DFT results

DFT-PBEsol run on TiHfPb2O6 in R3m, no. 160 finished: calculated smallest direct gap = 2.735 eV